PBEsol gives Au substituting for Fe in B2 CoFe (Pm-3m) (1 in 16) a substitution energy of 0.74 eV.
PBEsol predicts that a neutral Mn-on-Ca antisite in a sheet of Ca2MnBr6 (27-atom cell, from the pure elements) has a formation energy of 4.10 eV.
r2SCAN gives Au1 Cu1 Pd6 Sn4 (P3̄m1) a formation energy of -0.38 eV/atom.
PET-OMat-S (machine-learned potential) predicts that aluminum replacing gallium in Au1 Ca2 Ga1 (Fm3̄m) (1 in every 8 substituted) has a substitution energy of 0.53 eV.
GAM gives the (010) surface of NaPSe3 (C2/m) (7.7 Å film) an electron affinity of 3.12 eV.
PBEsol gives a neutral H interstitial in CsSnGaF6 (P1) (27-atom cell, from the pure elements) a formation energy of 1.68 eV.
HISS gives a neutral boron interstitial defect in Ag1 Ga2 La2 (C2/m) (calculated in a cell of 30 atoms) a density of states within about 0.4 eV of the Fermi level of 0.483 states/eV per atom.
r2SCAN gives a neutral Ga vacancy in BiGaSe3 (P-1) (30-atom cell, from the pure elements) (remark: doubtful: it includes the strain energy of another functional's geometry) a formation energy of 3.12 eV.
PBEsol+DMFT gives H1 Sn1 Ti3 (Pm3̄m) a largest lasting moment of a d shell in the paramagnet of 0.311 μB and a largest instantaneous moment of a d shell of 1.657 μB.
PBEsol gives Ag2 S3 Sb1 (Imm2) a bulk modulus of 47 GPa.
PBEsol predicts that a neutral vacant copper site (site 1 of 2) in Al2 Cu1 Y1 (C2/m) (calculated in a cell of 36 atoms) has a density of states within about 0.4 eV of the Fermi level of 0.554 states/eV per atom.
HSE06 predicts that the (101) surface of Sc2Sb (P4/nmm) (11.0 Å film) has a work function of 2.74 eV.